low-density amorphous InGaZnO<sub>4</sub> (5.24 g/cm³), In atom (neighbours O at 2.06, 2.11, 2.12, 2.13 and 2.13 Å; nearest metal In at 3.19 Å; 3.07 Å from the defect) at interstitial H (charge 0; as H on metal; nearest metals Zn at 1.7 Å, In at 2.2 Å, Zn at 2.5 Å, Ga at 2.8 Å and In at 3.1 Å) | LAK on r²SCAN geometries (remark: a learned potential made the glass; the structure isn't a minimum in HSE06; this form is never the stable one in HSE06) | integrated s spin density within the atom's PAW sphere: -0.002 electrons | p contribution to the atom's net spin in its projector augmented-wave (PAW) sphere: -0.002 electrons | d-orbital spin population in the atom's PAW sphere: 0.001 electrons